1. Co<sub>3</sub>Fe<sub>2</sub>Mn (P4/mmm), +2.4% biaxial strain in the (110) plane: DFT-LDA magnetic moment per atom 2.33 Bohr magnetons per atom
2. FRuS (P3m1): DFT-LDA magnetic moment per atom 0.12 Bohr magnetons per atom
3. Mn2Sn (P4/nmm): MS-B86bl magnetic moment per atom 2.23 Bohr magnetons per atom; vs observed: Mn2Sn (P63/mmc): saturation moment per atom = 0.9 μB
4. BaCrO<sub>6</sub>SrTa (F-43m), at 2 GPa: PBEsol+U (remark: not the ground state) magnetic moment per atom 0.30 Bohr magnetons per atom
5. Ir<sub>2</sub>O<sub>8</sub>TaV (Immm): optB88-vdW magnetic moment per atom 0.08 Bohr magnetons per atom
6. GaMnNi (I4mm): GGA-PBEsol magnetic moment per atom 0.91 Bohr magnetons per atom
7. Al<sub>2</sub>NiPt (Fm-3m), on the lattice of NiCuAl2: GGA-PBEsol magnetic moment per atom 0.00 Bohr magnetons per atom
8. CuMn<sub>3</sub> (Pm-3m): HISS (remark: doubtful: the run may have ended in a false, metastable or unconverged electronic or spin state) magnetic moment per atom 1.05 Bohr magnetons per atom